Formula  Symmetry  System  Functional  Remark  Result
β-Si3N4  P63/m  Pd on Si's site, charge +1, spin 1/2, about Cs symmetry, nucleus: N with 2 Si at 1.75 Å and 1 Pd at 1.83 Å, 1.83 Å from the atom with the most spin  HSE06  -  principal component of A(¹⁴N) with the smallest absolute value 8.17 MHz; principal component of A(¹⁴N) with the second-largest magnitude -11.9 MHz; largest-magnitude principal value of the ¹⁴N hyperfine tensor 33.4 MHz; core-polarization contribution to the ¹⁴N isotropic hyperfine coupling constant -1.32 MHz
HfN  Fm-3m  Ca migration by the vacancy mechanism, on Hf's site, paired with a vacancy of Hf  optB86b-vdW on r2SCAN geometries  not checked against measurements  Eb(solute–vacancy), with Eb > 0 for attraction 0.03 eV
Zn2SnO4 (P4122) with Ti on 3.12% of the Zn sites (7.7×10²⁰ cm⁻³)  -  periodic array of neutral dopants, site beside 6 O, at the undoped r2SCAN lattice, no spin-orbit coupling  r²SCAN  the same calculation in HSE06 missed its lab check  calculated bandgap shift upon doping, measured between the host-like band edges 0.014 eV
bare AlN(101̄0) surface  -  ordered monolayer of the amine C18H39N (R-NH2 → RNH2*, R = octadecyl), coverage 3.24 molecules nm⁻², 1 per surface cell  rev-vdW-DF2  not checked against measurements; protons moved, so the layer isn't quite the equation's product  energy change per molecule on reaction of the gas with the uncoated surface (negative if energy is released) -3.89 eV; ΔE_rxn per unit area (vs uncoated surface + gas, negative if exothermic) -12.6 eV/nm²
hexagonal La₂O₃(0001) with no adsorbed species  -  reaction LaCl3* + pyridine(g) → LaCl3(py)* (py = pyridine) at a top La atom (originally bonded to 6 O), surface unit cell of 1.20 nm²  rev-vdW-DF2//r2SCAN+rVV10  not checked against measurements; a state may be metastable  ΔE_rxn for the ligand-uptake step -0.30 eV
a-In–Ga–Zn–O with cation ratio In:Ga:Zn = 4:1:1  -  In atom (bonded to 5 O; to 6 O without the defect; 2.49 Å from the defect) at an O vacancy (charge +2; the missing O was bonded to 4 In; nearest metals In at 2.2 Å, In at 2.5 Å, In at 2.5 Å, In at 2.6 Å and In at 3.1 Å)  r²SCAN  not checked against measurements; a learned potential made the glass; without the cell's charged background, about 0.2 eV higher per unit of positive charge; with the core hole its sign may differ  initial-state indium 1s core-electron binding energy minus its mean value in the film without defects 0.74 eV; In 1s binding energy shift in the initial-state approximation, relative to the same atom without the defect 0.51 eV
Ni3Si  Pm-3m  Br migration by the interstitial mechanism, at rest Br takes a site of Si and pushes that atom out, under 1 bar each of HBr and H2, as if the solution stayed dilute and no compound formed  r2SCAN+rVV10 + harmonic transition-state theory on rescaled r2SCAN geometries and vibrations  not checked against measurements; the small cell strains the interstitial, raising its energy; the small cell strains the saddle, raising its energy; one saddle of the network is mostly a move of host atoms, with an assumed prefactor; reaching this path from the most stable site may cost more  log10 permeability in atoms/(m·s) at 100 °C -105.0; log10 permeability in atoms/(m·s) at 400 °C -50.6; log10 permeability in atoms/(m·s) at 800 °C -25.3
reaction H2* + Cl* → HCl* + H* on Si-terminated C54-TiSi2(111) precovered with 10.3 Cl per nm²  -  1.36 nm² surface supercell  optB88-vdW//rev-vdW-DF2  the same calculation in rev-vdW-DF2 missed its lab check on clean surfaces' barriers; the surface itself rearranges; the layer rearranges into a lower form than its reference; an adsorbed state may be short-lived; the layer has a lower arrangement that the search missed; the barrier may be far too high, as the path may not begin at the reactant's lowest pose; may include a further rebuilding of the surface; a lower path, on which other bonds change too, may exist  activation barrier with respect to the separately adsorbed reactants 1.69 eV; Ea,rev (from separately adsorbed products) 1.42 eV